First-principles data

the Ta-W-Ti compound Ta3W3Ti2 (Immm, no. 71) (pressure: 12 GPa) was studied in EAM (force field), where its volume per atom equals 16.1 A^3/atom.
the Ti-Cu-Ag compound Ti2Cu3Ag3 (Pmm2, no. 25) (under biaxial strain of +2.4% in the (001) plane) was studied in r2SCAN, where its volume per atom equals 15.3 A^3/atom.
Within GFN1-xTB (tight binding), ordered W0.25Mo0.75S0.25Se1.75 (Pm, no. 6) (remark: doubtful: it relaxed to a cell whose proportions differ from the given one's by over 8%) is found to have a volume per atom of 19.4 A^3/atom.
In5GaAlP7 (R3m) (-1.2% biaxial strain in the (0001) plane) was studied in r2SCAN, where its volume per atom equals 23.7 A^3/atom.
Within MACE-MPA-0 (machine-learned potential), the scandium sulfide Sc2S (P63mc, no. 186) is found to have a volume per atom of 20.8 A^3/atom.
Ga3AlPAs3 (Pmm2) (-1.5% uniaxial strain along [100]) was studied in PET-OMat-S (machine-learned potential), where its volume per atom equals 22.8 A^3/atom.
Within PBEsol, Ta3Ni4 (I4/mmm) (+1.6% biaxial strain in the (110) plane) is found to have a volume per atom of 13.8 A^3/atom.
AgAuB2O4 (C2, no. 5) was studied in rev-vdW-DF2, where its volume per atom equals 12.8 A^3/atom.